Calculated properties

When Al₃Cu₂RhScZr₂ in Amm2 is calculated with vdW-DF3-opt1 (remark: doubtful: it includes the strain energy of another functional's geometry), the alloy formation enthalpy from the P6̄2m parent compounds Zr₃RhCu₂Al₃ and Sc₃RhCu₂Al₃ is 5.840 meV atom⁻¹.